When a substrate-free HfO2 film with a thickness of 6 cation layers, cut parallel to the (100) plane of the polar Pca21 crystal (polar axis c, 1×2 cell, bare, doped with 1 Si for Hf per 51 Å² cell, dopants in the second cation layer) is calculated with LDA on r2SCAN+rVV10 geometries (remark: the same calculation in r2SCAN+rVV10 missed its lab check; the doped film is only metastable; includes the doped film's leaving its phase with the dopants in the middle), the segregation energy from the film's middle (negative if favorable) is -0.041 eV per Si.